Calculated properties

DFT (LDA) predicts that neutral $\mathrm{V_{Si}}$ in Ge$_{11}$Si [#115] (supercell of 48 atoms, under germanium-rich conditions) (remark: doubtful: it includes the strain energy of another functional's geometry) has an E$_{form}$ of 2.46 eV.